Computed values

PBE predicts that Ga2Ir3Fe in P-3m1, no. 164 has a theoretical density of 15.20 g cm⁻³, an energy relative to the most stable decomposition products of 23 meV per atom, an atomisation energy per atom of 5.62 eV per atom and a density of states at the Fermi level of 0.53 per eV per atom. r2SCAN gives Rb3Sr2Pd10Tl5 in C2/m a theoretical density of 7.75 g cm⁻³, an energy relative to the most stable decomposition products of 40 meV per atom, an atomisation energy per atom of 3.17 eV per atom and a density of states at the Fermi level of 0.37 per eV per atom. r2SCAN gives CaK2SiO4 in I-4, no. 82 a theoretical density of 2.65 g cm⁻³, an energy relative to the most stable decomposition products of 43 meV per atom and an atomisation energy per atom of 5.15 eV per atom. r2SCAN gives Mo3Ti9Si4B2 in P-62m, no. 189 a theoretical density of 5.48 g cm⁻³, an energy relative to the most stable decomposition products of 62 meV per atom, an atomisation energy per atom of 5.64 eV per atom and a density of states at the Fermi level of 0.78 per eV per atom. r2SCAN+U predicts that WNaF6 in Immm, no. 71 has a theoretical density of 3.68 g cm⁻³ and an energy relative to the most stable decomposition products of -30 meV per atom. r2SCAN predicts that Ba2TiO4 in P21/c has a theoretical density of 5.16 g cm⁻³, an energy relative to the most stable decomposition products of -21 meV per atom and an atomisation energy per atom of 6.16 eV per atom. Experimentally, it has a density of 5.3 g/cm³ (pycnometric). r2SCAN gives Ru2Tc2ThB4 in P42, no. 77 (NSP calculation) a theoretical density of 9.74 g cm⁻³, an atomisation energy per atom of 6.70 eV per atom and a density of states at the Fermi level of 0.74 per eV per atom. r2SCAN+rVV10 gives ordered CsI0.8Br0.2 in Amm2, no. 38 a theoretical density of 4.46 g cm⁻³ and an atomisation energy per atom of 2.95 eV per atom. r2SCAN+rVV10 predicts that Li2MnF5 in P-1 has a theoretical density of 3.29 g cm⁻³, an energy relative to the most stable decomposition products of 30 meV per atom and an atomisation energy per atom of 4.42 eV per atom. r2SCAN+rVV10 gives Zn2CaSb2 in P-3m1, no. 164 a theoretical density of 5.48 g cm⁻³, an energy relative to the most stable decomposition products of -40 meV per atom and an atomisation energy per atom of 2.79 eV per atom. r2SCAN gives PtFe3 in I4/mmm, no. 139 a theoretical density of 11.56 g cm⁻³, an energy relative to the most stable decomposition products of 27 meV per atom, an atomisation energy per atom of 5.10 eV per atom and a density of states at the Fermi level of 0.68 per eV per atom. r2SCAN gives MoU2 in Fmmm, no. 69 a theoretical density of 16.81 g cm⁻³, an energy relative to the most stable decomposition products of 88 meV per atom, an atomisation energy per atom of 5.43 eV per atom and a density of states at the Fermi level of 1.53 per eV per atom.